{"formula": "ordered Hf₀.₇₅Zr₀.₂₅Se₂", "sg": "C2/m", "case": "two-dimensional (2D) nanosheet, 1 layer", "xc": "rev-vdW-DF2", "E_form [eV per atom]": -1.3}
{"formula": "AgCuS", "sg": "Cmcm", "xc": "LAK", "remark": "doubtful: it includes the strain energy of another functional's geometry", "E_form [eV per atom]": -0.3}
{"formula": "HfZrTiN3", "sg": "Imm2", "xc": "PBEsol", "E_form [eV per atom]": -1.9}
{"formula": "ordered PtGe₀.₂₅Si₀.₇₅", "sg": "Pm", "xc": "PBE", "E_form [eV per atom]": -0.6}